{"compound": "V_O–S complex near the a-SiO2/a-InGaZnO4 interface, model 2", "system": "z = 3.2 Å into amorphous InGaZnO4, with z = 0 at interface 1", "method": "HISS", "remark": "one site in one model; not checked against measurements", "detachment energy of sulfur as a free atom, with the charge state staying at 0 [eV]": 4.98, "E_b(S) at E_F = E_C of a-InGaZnO4 (vs. free S atom, E_b > 0 means bound) [eV]": 4.98}
{"compound": "O-deficient site (V_O) with added S close to the a-Al2O3/a-InGaZnO4 interface", "system": "z = 0.7 Å into amorphous InGaZnO4, with z = 0 at interface 2", "method": "HISS", "remark": "one site in one model; a lower structure may be missing; includes a wider rearrangement of the stack; an unsure charge correction; not checked against measurements", "E_b(S) at E_F = E_V of a-InGaZnO4 (vs. free S atom, E_b > 0 means bound) [eV]": 7.56, "energy required to remove the S atom to a free atom, with the Fermi level at midgap of amorphous InGaZnO4 [eV]": 4.00}